WC run on IrPt₂B₂(1 0 0) surface (No. 12), 12.1 Å film finished: density of states within about 0.2 eV of the Fermi level = 0.438 states/eV per atom
GGA-PBEsol run on Co₃Ge₂(101̄1) surface (No. 166), 16.6 Å film finished: density of states within about 0.2 eV of the Fermi level = 1.130 states/eV per atom, spin polarisation near the Fermi level = -41.77 %, largest spin moment on one atom = 1.249 μB
HSE run on Nb3WC4 (R-3m), (11-20) surface, 4.7 Å film finished: density of states within about 0.2 eV of the Fermi level = 0.413 states/eV per atom
vdW-DF-C09 run on Ti4VN4 (I4/m) finished: density of states within about 0.2 eV of the Fermi level = 0.468 states/eV per atom
r²SCAN+SOC run on Ge₂SbTe₄(1 1 0) surface (No. 12), 7.8 Å film finished: density of states within about 0.2 eV of the Fermi level = 0.491 states/eV per atom
r²SCAN run on Ru₃NiAl₆(0 1 0) surface (No. 38), 8.6 Å film finished: density of states within about 0.2 eV of the Fermi level = 0.455 states/eV per atom
GGA-PBEsol run on YNi4Ga2Al (R-3m), (11-20) surface, 6.0 Å film finished: density of states within about 0.2 eV of the Fermi level = 0.617 states/eV per atom
WC run on SrIn₅(1 0 0) surface (No. 65), 9.4 Å film finished: density of states within about 0.2 eV of the Fermi level = 0.587 states/eV per atom